Calculated properties

- V₂Pd₅Au (#55), Mössbauer hyperfine parameters of 197Au: DFT-r2SCAN QS(Au) -1.24 mm/s, V_zz at the Au nucleus -11.7 ×10²¹ V/m², EFG asymmetry (Au) 0.01